Calculations on AlIn3N4 (P-43m) with GGA-PBEsol yield a mean atomic volume of 14.1 Å³ per atom. Calculations on CsCl-type RuSi (uniaxially strained by +0.75% along [110]) with GGA-PBE yield a mean atomic volume of 12.7 Å³ per atom. With LDA, we obtain for MgZnSe2 (P3m1) a mean atomic volume of 23.4 Å³ per atom. Calculations on HfTiC (Cmmm) with GGA-PBEsol yield a mean atomic volume of 14.4 Å³ per atom.